crystal & system & functional & remark & standard Gibbs energy change at 25 °C [kJ/mol] \\
\hline
aqueous conversion of [YF4(H2O)3]⁻ (distorted capped trigonal prismatic, singlet) to [YF4(H2O)2]⁻ (octahedral, singlet) & balanced by liquid water & r2SCAN-D4/SMD//B3LYP-D4 with no outer waters & not checked against measurements & -11.3 \\
the aqueous conversion of [Ru(C2H4NO2)(H2O)4]²⁺ (octahedral, doublet, ligand bound by 1 amine N and 1 carboxyl O) to [Ru(C2H5NO2)(OH)(H2O)4]²⁺ (octahedral, doublet, ligand bound by 1 carboxyl O, protonated at amine N) & balanced by liquid water; ligand, in any protonation state: glycinate & PBE0-D3(BJ)/SMD//B3LYP-D4 with no outer waters & not checked against measurements & 25.6 \\
aqueous conversion of [Ag(NH2OH)(H2O)3]⁺ (roughly seesaw, singlet, ligand bound by 1 amine N, protonated at O on N) to [Ag(NH2OH)(H2O)2]⁺ (T-shaped, singlet, ligand bound by 1 amine N, protonated at O on N) & balanced by liquid water; ligand, in any protonation state: hydroxylamine & r2SCAN-D4/SMD//B3LYP-D4 with no outer waters & not checked against measurements & -0.9 \\
the aqueous conversion of [Ag(C2O4)(H2O)2]⁻ (tetrahedral, singlet, ligand bound by 2 carboxyl O) to [Ag(C2O4)(H2O)]⁻ (T-shaped, singlet, ligand bound by 2 carboxyl O) & balanced by liquid water; ligand, in any protonation state: oxalate & ωB97M-V/SMD//B3LYP-D4 with 12 explicit outer waters and a learned potential's vibrations & not checked against measurements; unsure by about 10 kJ/mol & 0.0 \\
aqueous conversion of [Ca(H3SiO4)(H2O)6]⁺ (pentagonal bipyramidal, singlet, ligand bound by 1 O, protonated at O ×3) to [Ca(H3SiO4)(H2O)5]⁺ (octahedral, singlet, ligand bound by 1 O, protonated at O ×3) & balanced by liquid water; ligand, in any protonation state: silicate & ωB97M-V/SMD//B3LYP-D4 with no outer waters & not checked against measurements & -0.7 \\
aqueous conversion of [Cu(C6H4O2)(H2O)2] (distorted tetrahedral, doublet, ligand bound by 2 phenolic O) to [Cu(C6H4O2)(H2O)] (T-shaped, doublet, ligand bound by 2 phenolic O) & balanced by liquid water; ligand, in any protonation state: catecholate & ωB97M-V/SMD//B3LYP-D4 with no outer waters & not checked against measurements; a ligand is largely a radical, so the oxidation state is only formal & -10.7 \\
the aqueous conversion of [Co(C2O4)(H2O)4] (octahedral, quartet, ligand bound by 2 carboxyl O) to [Co(C2O4)(H2O)3] (trigonal bipyramidal, quartet, ligand bound by 2 carboxyl O) & balanced by liquid water; ligand, in any protonation state: oxalate & r2SCAN-D4/SMD//B3LYP-D4 with no outer waters & not checked against measurements & 24.9 \\
aqueous conversion of [MoF2(OH)2(H2O)2] (distorted octahedral, triplet) to [MoOF2(H2O)3] (octahedral, singlet) & balanced by liquid water & r2SCAN-D4/SMD//B3LYP-D4 with no outer waters & not checked against measurements & 63.8 \\
the aqueous conversion of [Ge(HO2)2(OH)4]²⁻ (octahedral, singlet, ligand bound by 2 O, protonated at O ×2) to [Ge(HO2)(O2)(OH)3]²⁻ (trigonal bipyramidal, singlet, ligand bound by 2 O, protonated at O) & balanced by liquid water; ligand, in any protonation state: peroxide & LC-ωPBE-D3(BJ)/SMD//B3LYP-D4 with no outer waters & not checked against measurements & 9.2 \\
aqueous conversion of [Cu(C2H5O7P2)(H2O)4]⁻ (square pyramidal, doublet, ligand bound by 1 phosphoryl O, protonated at alcohol O and phosphoryl O) to [Cu(C2H5O7P2)(H2O)3]⁻ (square pyramidal, doublet, ligand bound by 2 phosphoryl O, protonated at alcohol O and phosphoryl O) & balanced by liquid water; ligand, in any protonation state: 1-hydroxyethane-1,1-diphosphonate & ωB97M-V/SMD//B3LYP-D4 with 12 explicit outer waters and a learned potential's vibrations & not checked against measurements; unsure by about 10 kJ/mol & 2.0 \\
the aqueous conversion of [Ce(NH2OH)(H2O)7]³⁺ (square antiprismatic, doublet, ligand bound by 1 O on N, protonated at amine N) to [Ce(NH2OH)(H2O)8]³⁺ (capped square antiprismatic, doublet, ligand bound by 1 O on N, protonated at amine N) & balanced by liquid water; ligand, in any protonation state: hydroxylamine & ωB97M-V/SMD//B3LYP-D4 with 12 explicit outer waters and a learned potential's vibrations & not checked against measurements; unsure by about 10 kJ/mol & 10.0 \\
the aqueous conversion of [Ru(C4H5O6)(H2O)4]²⁺ (octahedral, doublet, ligand bound by 1 alcohol O and 1 carboxyl O, protonated at alcohol O and carboxyl O ×2) to [Ru(C4H5O6)(H2O)4]²⁺ (octahedral, doublet, ligand bound by 1 alcohol OH and 1 carboxyl O, protonated at alcohol O, carboxyl O and coordinated alcohol O) & ligand, in any protonation state: L-tartrate & ωB97M-V/SMD//B3LYP-D4 with no outer waters & not checked against measurements & 7.9 \\
the aqueous conversion of [Ni(HO2)(H2O)5]⁺ (octahedral, triplet, ligand bound by 1 O, protonated at O) to [Ni(HO2)(H2O)4]⁺ (square pyramidal, triplet, ligand bound by 1 O, protonated at O) & balanced by liquid water; ligand, in any protonation state: peroxide & ωB97M-V/SMD//B3LYP-D4 with no outer waters & not checked against measurements & 19.5 \\
aqueous conversion of [MoO2(C3H5O3)(OH)(H2O)] (distorted octahedral, singlet, ligand bound by 1 alcohol O and 1 carboxyl O, protonated at carboxyl O) to [MoO(C3H4O3)(OH)2(H2O)] (octahedral, singlet, ligand bound by 1 alcohol O and 1 carboxyl O) & balanced by liquid water; ligand, in any protonation state: L-lactate & ωB97M-V/SMD//B3LYP-D4 with no outer waters & not checked against measurements & 13.1 \\
aqueous conversion of [GaCl2(OH)(H2O)2] (trigonal bipyramidal, singlet) to [GaCl2(OH)(H2O)3] (octahedral, singlet) & balanced by liquid water & LC-ωPBE-D3(BJ)/SMD//B3LYP-D4 with no outer waters & not checked against measurements & 24.1 \\
the aqueous conversion of [Cu(NH2OH)(OH)(H2O)3]⁺ (square pyramidal, doublet, ligand bound by 1 amine N, protonated at O on N) to [Cu(NH2OH)(OH)(H2O)2]⁺ (square planar, doublet, ligand bound by 1 amine N, protonated at O on N) & balanced by liquid water; ligand, in any protonation state: hydroxylamine & ωB97M-V/SMD//B3LYP-D4 with no outer waters & not checked against measurements & 9.7 \\
conversion of singlet octahedral [InF₂(H₂O)₄]⁺ to singlet trigonal bipyramidal [InF₂(H₂O)₃]⁺ in aqueous solution & balanced by liquid water & r2SCAN-D4/SMD//B3LYP-D4 with no outer waters & not checked against measurements; a structure keeps a stray imaginary mode & 33.2 \\
aqueous conversion of C6H8NO6⁻ (singlet, protonated at amine N and carboxyl O) to C6H8NO6⁻ (singlet, closed by a hydrogen bond from an acidic OH to another of its oxygens, protonated at amine N and carboxyl O) & ligand, in any protonation state: nitrilotriacetate & LC-ωPBE-D3(BJ)/SMD//B3LYP-D4 with no outer waters & not checked against measurements & 3.1 \\
aqueous conversion of [CrCl2(H2O)3] (square pyramidal, quintet) to [CrCl2(H2O)4] (octahedral, quintet) & balanced by liquid water & PBE0-D3(BJ)/SMD//B3LYP-D4 with no outer waters & not checked against measurements & 13.2 \\
the aqueous conversion of [Co(H3SiO4)(H2O)5]²⁺ (octahedral, singlet, ligand bound by 1 O, protonated at O ×3) to [Co(H3SiO4)(H2O)5]²⁺ (octahedral, quintet, ligand bound by 1 O, protonated at O ×3) & ligand, in any protonation state: silicate & r2SCAN-D4/SMD//B3LYP-D4 with no outer waters & not checked against measurements & -0.1 \\
aqueous conversion of [Mn(NH3)4(H2O)2]²⁺ (octahedral, sextet) to [Mn(NH3)4(H2O)]²⁺ (trigonal bipyramidal, sextet) & balanced by liquid water & ωB97M-V/SMD//B3LYP-D4 with no outer waters & not checked against measurements & 4.2 \\
aqueous conversion of [Ti(C2O4)2(OH)2]²⁻ (distorted octahedral, singlet, ligand bound by 4 carboxyl O) to [TiO(C2O4)2]²⁻ (square pyramidal, singlet, ligand bound by 4 carboxyl O) & balanced by liquid water; ligand, in any protonation state: oxalate & r2SCAN-D4/SMD//B3LYP-D4 with no outer waters & not checked against measurements & 20.9 \\
aqueous conversion of [Co(S2O3)(H2O)5] (octahedral, quartet, ligand bound by 1 S) to [Co(S2O3)(H2O)3] (trigonal bipyramidal, quartet, ligand bound by 1 S and 1 sulfuryl O) & balanced by liquid water; ligand, in any protonation state: thiosulfate & ωB97M-V/SMD//B3LYP-D4 with no outer waters & not checked against measurements & 6.6 \\
the aqueous conversion of [VO2(H2PO4)(H2O)3] (distorted octahedral, singlet, ligand bound by 1 phosphoryl O, protonated at phosphoryl O ×2) to [VO(H2PO4)(OH)2] (tetrahedral, singlet, ligand bound by 1 phosphoryl O, protonated at phosphoryl O ×2) & balanced by liquid water; ligand, in any protonation state: phosphate & LC-ωPBE-D3(BJ)/SMD//B3LYP-D4 with no outer waters & not checked against measurements & -25.3 \\